gas-phase reaction Ge(NMe2)2(OiPr)2 → Ge(NMe2)2(OiPr) + OiPr by r2SCAN-D4//PBE0-D3(BJ) (remark: not checked against measurements) => bond dissociation enthalpy at 298 K 350.4 kJ/mol
gaseous AlCl2(OiPr), name: dichloro(isopropoxo)aluminium by B2GP-PLYP-D3(BJ)//ωB97X-D3(BJ) (remark: not checked against measurements) => vertical ionization energy 10.86 eV, adiabatic ionization energy 9.87 eV, adiabatic electron affinity 0.89 eV, anion vertical detachment energy 2.32 eV
amorphous In-Ga-Zn oxide (In:Ga:Zn = 2:2:1), Zn atom (bonded to 5 O at 1.92 to 2.29 Å), defect-free, quenched sample 4 by LAK on r2SCAN geometries (remark: such values missed their lab check; a learned potential made the glass) => quadrupole coupling C_Q of ⁶⁷Zn 22.4 MHz
F-covered amorphous Al2O3 (7.2 F atoms/nm²), reaction Al(PMe3)* + PMe3(g) → Al(PMe3)2* at a top Al atom (originally bonded to 2 O and 2 F), A = 1.11 nm² per surface cell by rev-vdW-DF2//r2SCAN+rVV10 (remark: not checked against measurements; a state may be metastable; crowded by its periodic images; one patch of a glass that a learned potential made; the surface is metastable, as it has a lower form) => reaction energy of the ligand's uptake -0.19 eV
gaseous Zr(NH2)(NMe2), name: amido(dimethylamido)zirconium by B2GP-PLYP-D3(BJ)//ωB97X-D3(BJ) (remark: not checked against measurements; spin-contaminated) => anion vertical detachment energy 0.46 eV
cubic LuRu (Pm-3m), r²SCAN geometry by PBEsol + Boltzmann transport with a constant mean free path (remark: the same calculation in r2SCAN missed its lab check) => ordinary weak-field Hall coefficient at 295 K (negative if electron-like) 1.15 ×10⁻¹⁰ m³/C
2×1-reconstructed Si(100) slab with both atoms of every dimer singly H-terminated, F atom (in C4F5; bonded to C; F-C 1.36 Å) of reacted hexafluorobutadiene (split into C4F5 (on Si) and F (on Si)), coverage 0.85 × 10¹⁴ cm⁻² by HSE06 ΔSCF on r2SCAN+rVV10 geometries (remark: not checked against measurements; other products may be lower) => core-level F 1s binding-energy shift (relative to F bonded to C in gaseous C4F6, 1.35 Å from its heavy neighbour) -1.99 eV
antipolar Pbca ZrO2 (100) slab in vacuum (4 cation layers), indexed with a = 10.1 Å, b = 5.3 Å, c = 5.1 Å, no adsorbates by HSE06 on r2SCAN+rVV10 geometries (remark: not checked against measurements; the k-mesh can miss a band edge) => ionisation energy (mean of both faces) 8.12 eV, electron affinity (mean of both faces) 2.95 eV, computed band gap (counting any surface states) 5.17 eV
low quartz (silicon dioxide), Au(Si), charge +1, spin 1, about C1 symmetry, nucleus: O with 2 Si at 1.60 to 1.62 Å, 4.21 Å from the atom with the most spin by DFT-HSE06 => principal ¹⁷O hyperfine value (smallest in size) 3.47 MHz, principal ¹⁷O hyperfine value (middle in size) 3.62 MHz, principal ¹⁷O hyperfine value (largest in size) -8.16 MHz, core-polarization part of the isotropic ¹⁷O hyperfine coupling 3.22 MHz
initially bare GaN(10-10), after replacing 3.0 N per nm² by 3 Cl each, A = 0.99 nm² per surface cell by r2SCAN+rVV10 (remark: a rebuilt layer, which a real surface needn't reach) => mean Bader charge before the modification (surface Ga bonded to 1 Cl of the added atoms) 1.62 e, mean Bader charge after the modification (surface Ga bonded to 1 Cl of the added atoms) 1.66 e, mean length of the intact back bonds to N before the modification (surface Ga bonded to 1 Cl of the added atoms) 1.909 Å, mean length of the intact back bonds to N after the modification (surface Ga bonded to 1 Cl of the added atoms) 1.907 Å
bare Ru(0001) surface, (cyclopentadienyl)tris(dimethylamido)hafnium adsorbed on a full inhibitor layer of 1,3-dimethylimidazol-2-ylidene (bound by IMe → C5H7N2* + ½ H2; 3.8 per nm²), slab cell with a surface area of 1.57 nm² by optB88-vdW//r2SCAN+rVV10 (remark: not checked against measurements) => molecular adsorption energy (negative if bound) -0.86 eV
one Cs atom on free-standing pristine hexagonal bilayer SiO2 by r2SCAN+rVV10 (remark: this method missed its lab check) => binding energy (at its deepest site, against the free atom, positive if bound) 0.72 eV, energy relative to the free atom (at the transition state for passing through) 2.18 eV, energy relative to bulk Cs (at its deepest site) 0.05 eV, energy relative to bulk Cs (at the transition state for passing through) 2.95 eV
the gas-phase reaction SiCl3(acac) → SiCl2(acac) + Cl, acac: acetylacetonato by a collision-limit estimate on ωB97M-V//PBE0-D3(BJ) (remark: not checked against measurements) => log10 of an upper bound on the high-pressure rate constant in s⁻¹ (200 °C) -14.8, log10 of an upper bound on the high-pressure rate constant in s⁻¹ (300 °C) -9.3, log10 of an upper bound on the high-pressure rate constant in s⁻¹ (400 °C) -5.4
amorphous In2O3, O atom (neighbours In at 2.10 Å (which has 6 O), In at 2.12 Å (6 O), In at 2.17 Å (6 O), In at 2.21 Å (5 O)), defect-free, quenched sample 1 by HSE06 ΔSCF on r2SCAN geometries (remark: not checked against measurements; a learned potential made the glass) => core-level O 1s binding-energy shift (relative to its element's mean in the defect-free film) 0.52 eV
two-atom system of uncharged Be and B in free space, most stable electronic state found, E = 0 for the dissociated atoms by scalar-relativistic ωB97M-V (remark: not checked against measurements) => interaction energy (0.25 Å apart) 384.2 eV, interaction energy (0.3 Å apart) 261.6 eV, interaction energy (0.35 Å apart) 183.5 eV, interaction energy (0.4 Å apart) 132.5 eV, interaction energy (0.45 Å apart) 98.40 eV, interaction energy (0.5 Å apart) 75.12 eV
2H-molybdenum disulphide, (H(i) + Nb(Mo)) complex, 2H polytype, at the measured lattice, charge 0, Cs symmetry, local vibrational mode: the 3rd highest of 3, a bend or wag of H across its bond to S by DFT-HSE06 (remark: the structure may be metastable in r2SCAN; may lie within the host's longitudinal optical band) => harmonic wavenumber 527 cm-1
hydroxylated (-111) surface of monoclinic HfO2 with 2.3 terminal and 2.3 bridging OH groups per nm², I atom (in HfI3; bonded to Hf, and to Hf of the surface; accepting 2 H bonds from O; one of 2 alike) of the adsorbed product of the step O-H* + HfI4 → O-HfI3* + HI, coverage 0.76 × 10¹⁴ cm⁻² by r2SCAN ΔSCF on r2SCAN+rVV10 geometries (remark: not checked against measurements; the product may have lower forms) => core-level I 3d5/2 binding-energy shift (relative to I bonded to Hf in gaseous HfI4) -2.23 eV, initial-state part of the I 3d5/2 shift (relative to I bonded to Hf in gaseous HfI4) -1.27 eV, final-state (screening) part of the I 3d5/2 shift (relative to I bonded to Hf in gaseous HfI4) -0.96 eV
t-phase Hf0.5Zr0.5O2 (space group P42/nmc) with 18.8 cation% Ge, no applied stress, one SQS realization with cell contents Hf13Zr13Ge6O64 by r2SCAN+rVV10 (remark: not checked against measurements; the tetragonal cell is distorted, and is tetragonal only on average) => mean optical permittivity 4.74
gaseous Mo(NtBu)(NMe2)⁻, triplet, anion of: (tert-butylimido)(dimethylamido)molybdenum by ωB97X-D3(BJ) => Hirshfeld charge on the Mo atom -0.01 e, Hirshfeld charge on the tert-butylimido ligand -0.56 e, Hirshfeld charge on the dimethylamido ligand -0.43 e, Hirshfeld spin population on the Mo atom 2.05, Hirshfeld spin population on the tert-butylimido ligand -0.08, Hirshfeld spin population on the dimethylamido ligand 0.02
amorphous InGaZnO4, O atom (neighbours In at 2.08 Å (which has 5 O), In at 2.11 Å (5 O), In at 2.14 Å (6 O)), defect-free, quenched sample 4 by DFT-r2SCAN (remark: not checked against measurements; a learned potential made the glass) => initial-state O 1s binding-energy shift (relative to its element's mean in the defect-free film) -0.42 eV
SiGe:Al (F-43m, N_Al = 3.7×10²⁰ cm⁻³, 1.56% of Si sites), alloy with chemical order, periodic uncharged dopants, r2SCAN-optimized lattice of the undoped material, site-symmetry group -43m by DFT-r2SCAN (remark: not checked against measurements) => mean nearest-neighbor distance of Al 2.436 Å, displacement of Al from the lattice site 0.00 Å, mean nearest-neighbor distance of the replaced atom in the undoped host 2.402 Å
amorphous phase of In-Ga-Zn-O with 10:1:1 cation stoichiometry, O atom (neighbours Ga at 1.90 Å (which has 4 O), In at 2.09 Å (5 O), In at 2.29 Å (6 O), In at 2.29 Å (4 O); 2.69 Å from the defect) at an O vacancy (charge 0; the missing O was bonded to 3 In; nearest metals In at 2.0 Å, In at 2.1 Å, In at 2.3 Å, In at 2.9 Å and Zn at 3.2 Å), 1 eV smearing, energy calibration from the experimental ZnO peak position by r2SCAN with a full core hole (remark: not checked against measurements; a learned potential made the glass; it may ionize in a larger cell) => peak cross-section of the O K-edge absorption (1st of 3 peaks) 0.68 Mb, peak cross-section of the O K-edge absorption (2nd of 3 peaks) 0.88 Mb, peak cross-section of the O K-edge absorption (3rd of 3 peaks) 0.80 Mb
cubic copper (Fm-3m), substitutional Al-Mn pair (both on Cu sites), cell with 108 lattice sites, actual separation 3.56 Å, nominal site separation 3.57 Å, 4 mutual host neighbours by PBEsol on rescaled r2SCAN geometries (remark: the same calculation in r2SCAN missed its lab check on indium's pairs in Cu and Ag) => binding energy (positive if they attract) 0.020 eV
the reaction MoO2I2* → MoOI2* + O* on Si-terminated Mo3Si(110) by r2SCAN+rVV10//rev-vdW-DF2 (remark: this method puts whole depositions too far uphill) => reaction energy (each species adsorbed separately) 0.11 eV
reaction of Al(CH3CH(CH2)CH3)3F* with TiF3* to form Al(CH3CH(CH2)CH3)2F* and Ti(CH3CH(CH2)CH3)F3* on aluminum-terminated Al3Ti(110) by optB88-vdW//rev-vdW-DF2 (remark: the same calculation in rev-vdW-DF2 missed its lab check; the barrier may be too low, as DFT didn't follow the whole path) => activation barrier from the separately adsorbed reactants 0.43 eV
gaseous La(OMe), name: methoxolanthanum by ωB97M-V//ωB97X-D3(BJ) => electronic energy of the triplet relative to the singlet 0.40 eV
Mg-substituted ZnO in the layered hexagonal phase, kept flat, with Mg at 16.7% cation-site occupancy, in-plane lattice fixed to that of wurtzite (0001) at -2% biaxial strain, one Zn40Mg8O48 special quasirandom structure by r2SCAN+rVV10 (remark: not checked against measurements) => lattice constant a 3.167 Å, lattice constant c 5.126 Å
boron incorporated at one Sc lattice site 2.6 Å beneath the ScSi(010) surface (Sc-terminated), axes c < a < b, B relaxes off the site by RPBE on rescaled rev-vdW-DF2 geometries (remark: the same calculation in rev-vdW-DF2 missed its lab check on pure metals; metastable, as a structure with a displaced host atom lies over 1 eV lower; reference state: run without spin, though it may be magnetic) => segregation energy (from the like site 4.8 Å deep, negative if this site is favored) 0.15 eV
single Cd atom on free-standing ML 1H-TaS2 with one empty S column by RPBE on rev-vdW-DF2 geometries (remark: not checked against measurements) => barrier to pass through the sheet from where it lands 2.78 eV
RhCl(PF3)2(ads) → Rh(PF3)2(ads) + Cl(ads) on the Rh(211) surface by r2SCAN+rVV10//rev-vdW-DF2 (remark: this method puts whole depositions too far uphill; a bond is so stretched that an adsorbate may be little more than its pieces; the slab's lower magnetic state isn't used) => reaction energy (each species adsorbed separately) -0.58 eV
Sb-doped 4H-SiC (P6₃mc, 1.56% of Si sites substituted, 7.6×10²⁰ cm⁻³), periodic supercell, dopant charge state q = 0, h site next to 4 C, undoped r2SCAN cell parameters, site point group 3m, SOC not included by TASK on r2SCAN geometries (remark: the same calculation in HSE06 missed its lab check; another form is close in energy, and other methods may prefer it) => computed change in the band gap on doping (between the host-like band edges) -0.041 eV
OH-covered wurtzite ZnO(0001) with 5.6 bridging OH groups per nm², reaction O-ZnEt* + O3 → O-Zn(OOOEt)* (oxidant's insertion; following O-H* + ZnEt2 → O-ZnEt* + C2H6; the grafted Zn is bonded to one O and one OH of the surface), lateral cell area of 1.08 nm² by HSE06-D3(BJ)//r2SCAN+rVV10 (remark: not checked against measurements; the polar slab has an unscreened field) => reaction energy (from the separated reactants to the product) -3.14 eV